Computed values

Crystal, Space group, Theory, L*, Redness (a*), CIELAB b*, Colour coordinate C* (CIELAB)
Ni3Rh2, Immm, r²SCAN, 87, 0.00, 1, 1
PdCu4Al2, I4/mmm, r²SCAN, 85, 3, 19, 20
Ba2AuTe2F2, P-4m2, r2SCAN+rVV10, 48, 2, -13, 13
Pt3Ge, I4/mcm, r²SCAN, 80, 1, 0.00, 1
BaCaMgZn, F-43m, r²SCAN, 81, -2, 6, 7
Pd3AuB, Pm-3m, r²SCAN, 84, -1, 7, 7
Mg4Rh2Ag, R-3m, r²SCAN, 83, 0.00, 6, 6
Zr3Ir2PtZn3, P-62m, r²SCAN, 77, -6, 1, 6
Mg3Zr12Zn, P4/mmm, r²SCAN, 80, 1, 4, 4
Mn, Cmcm, r²SCAN, 72, -4, 2, 5
Sr2N, P-3m1, r2SCAN+rVV10, 53, 0.00, -10, 10
Li3Rh2Zn, Fddd, r²SCAN, 81, -2, 0.00, 2